Computed values

Crystal	Functional	ΔE vs. initial structure [eV]
Si: the Si(001) surface with 1 Br, 1 Cl, 1 Si and 1 H added, structure b08bd3	PBEsol	-0.32